* AlN, Pt_{Al} defect, charge +1, spin 1, about C3v symmetry, nucleus: Al with 4 N at 1.88 to 1.94 Å, 3.22 Å from the atom with the most spin, mean of 3 alike: r²SCAN on HSE06 geometries (remark: the isotropic part lacks core polarization) isotropic hyperfine parameter a for ²⁷Al 4.55 MHz, ²⁷Al anisotropic hyperfine constant b (A∥ = a + 2b) 0.58 MHz